DFT results

compound, space group, method, result
CuZn2TeO6, P21/c, r2SCAN+U, E above hull 33 meV/atom; volumetric mass density 6.49 g/cm^3; spin-orbit-corrected formation energy per atom -1.325 eV/atom
MnSiON, Pca21, DFT (r2SCAN), logarithmic volume derivative of the magnetic moment 0.62; K 77.3 GPa
Li8Be5(BO3)6, P-1, DFT (r2SCAN), mean atoms-in-molecules (AIM) basin volume for Li 3.0 Å3; mean atoms-in-molecules (AIM) basin volume for Be 1.4 Å3; mean atoms-in-molecules (AIM) basin volume for B 1.5 Å3; mean atoms-in-molecules (AIM) basin volume for O 15.1 Å3
Mn3Cr3S8, R-3m, DFT (r2SCAN), average Mn Bader charge 1.28 e; average Cr Bader charge 1.43 e; average S Bader charge -1.01 e